{"compound": "the reactant complex of the gas-phase protolysis AlH(CH3)2 + HN(CH3)2 → Al(N(CH3)2)(CH3)2 + H2", "system": "singlet", "method": "ωB97X-D3(BJ)", "H-H distance (bond that the reaction forms) [Å]": 2.81, "H-H Mayer bond order (bond that the reaction forms)": 0.00}
{"compound": "TS of the protolysis AlH(CH₃)₂(g) + CH₃CH(CH₃)OH(g) → Al(CH₃CH(CH₃)O)(CH₃)₂(g) + H₂(g)", "system": "singlet path", "method": "ωB97X-D3(BJ)", "H-H distance (forming bond) [Å]": 1.06, "H-H Mayer bond order (forming bond)": 0.43}
{"compound": "transition state of the gas-phase protolysis TaH2Cp2(OH) + H2O → TaHCp2(OH)2 + H2", "system": "singlet path", "method": "ωB97X-D3(BJ)", "H-H distance (forming bond) [Å]": 0.98, "H-H Mayer bond order (forming bond)": 0.42}
{"compound": "TS of the protolysis SiHCl₂F(g) + HF(g) → SiCl₂F₂(g) + H₂(g)", "system": "singlet path", "method": "ωB97X-D3(BJ)", "H-H distance (forming bond) [Å]": 1.00, "H-H Mayer bond order (forming bond)": 0.41}